Computed values

| compound | space group | system | functional | remark | result |
|---|---|---|---|---|---|
| cubic BN | - | chromium dopant on a boron site, charge -2, spin 5/2, about Td symmetry, nucleus: N with 4 B at 1.53 to 1.58 Å, 4.0 Å from the atom with the most spin, mean of 12 alike | r²SCAN on HSE06 geometries | - | ¹⁴N nuclear quadrupole coupling constant -0.60 MHz; Voronoi spin population of the atom 0.011 electrons |
| AlN | - | boron–boron defect pair (B_Al–B_Al), charge +1, spin 1/2, about C1 symmetry, nucleus: N with 1 B at 1.60 Å and 2 Al at 1.94 to 1.96 Å, with the most spin | r²SCAN on HSE06 geometries | - | ¹⁴N nuclear quadrupole coupling constant 4.78 MHz; Voronoi spin population of the atom 0.789 electrons |
| GaN | - | calcium–lithium defect pair (Ca_Ga–Li_Ga), charge -2, spin 1/2, about Cs symmetry, nucleus: N with 4 Ga at 1.93 to 1.97 Å, 2.91 Å from the atom with the most spin, mean of 2 alike | r²SCAN on HSE06 geometries | - | ¹⁴N nuclear quadrupole coupling constant 0.26 MHz; Voronoi spin population of the atom 0.034 electrons |
| HfO2 | Pca21 | F on O's site next to N on O's site, charge -1, spin 1/2, on the O site with 3 Hf at a mean 2.10 Å and the O site with 4 Hf at a mean 2.18 Å, about C1 symmetry, nucleus: N with 4 Hf at 2.09 to 2.20 Å, part of the defect, 4.64 Å from the atom with the most spin | r²SCAN on HSE06 geometries | this charge is never the stable one; the electron may be partly the host's own | ¹⁴N nuclear quadrupole coupling constant 0.69 MHz; Voronoi spin population of the atom 0.000 electrons |
| sinoite (Si2N2O) | - | vanadium dopant on a silicon site, charge -1, spin 1, about C1 symmetry, nucleus: N with 2 Si at 1.67 Å and 1 V at 1.95 Å, 1.95 Å from the atom with the most spin | r²SCAN on HSE06 geometries | the sign means little, as η is near 1 | ¹⁴N nuclear quadrupole coupling constant -1.16 MHz |
| β-Si3N4 | P6_3/m, hexagonal | palladium dopant on a silicon site, charge -3, spin 1/2, about C1 symmetry, nucleus: N with 3 Si at 1.72 to 1.80 Å, 3.03 Å from the atom with the most spin | r²SCAN on HSE06 geometries | - | ¹⁴N nuclear quadrupole coupling constant -2.15 MHz; Voronoi spin population of the atom 0.008 electrons |